DFT results

monoclinic LiScW2O8 (lithium scandium tungstate) in C2/c, monoclinic by r2SCAN shifted to the HSE06 gap → direct absorption onset at α = 1 μm⁻¹ 5.06 eV, computed optical absorption onset relative to Eg 0.15 eV, direct absorption onset at α = 10 μm⁻¹ 5.14 eV, α_dir(589 nm) 0.00 per μm, theoretical maximum power conversion efficiency of a 0.5 μm thick solar cell from direct absorption 0.0 %